Within MS-PBEl, SnGe3RuP4 (P1) is found to have a hole effective mass (harmonic mean over directions) of 1.235 m_0.
Within DFT (PBEsol), Na7Ag5Sb4O16 (P2) is found to have a hole effective mass (harmonic mean over directions) of 1.708 m_0.
Within DFT (PBEsol), Ca2Nb2O7 (C2/m) (remark: doubtful) is found to have a hole effective mass (harmonic mean over directions) of 1.782 m_0.
Within HSE06 hybrid DFT, a 2D sheet of CrAlSe3 (P2_1/m) (2 layers) is found to have a hole effective mass (harmonic mean over directions) of 0.452 m_0 and a largest atomic spin magnetic moment of 3.143 Bohr magnetons.